DFT results

1. tetragonal Zr3Si (space group P4_2/n, #86): r²SCAN atomic volume 21 A^3/atom
2. tetragonal GaZn2AgO4 (space group I-42m, #121): DD-RSH-CAM with spin-orbit coupling calculated electronic band gap 2.7 eV